Computed values

| crystal | system | method | shortest bond length from Co to ammonia [Å] | longest bond length from Co to ammonia [Å] | bond length from Co to hydroxide [Å] |
|---|---|---|---|---|---|
| aqueous species Co(NH$_{3}$)$_{5}$(OH)²⁺ | singlet with an octahedral ligand arrangement | B3LYP-D4/C-PCM with no outer waters | 1.972 | 1.989 | 1.901 |